1. vacuum-separated ZrO2 (001) slab containing 6 cation layers and constructed from the monoclinic structure (space group P21/c), 2×1, bare, 1 Ti for Zr per cell (54 Å²), dopants in the topmost cation layer: r2SCAN+rVV10 (remark: not checked against measurements) mean effective coordination number of Ti 4.2, mean bond length of Ti 1.874 Å, mean Bader charge of Ti 2.25 e, mean change in the bond vectors far from the dopants 0.00 Å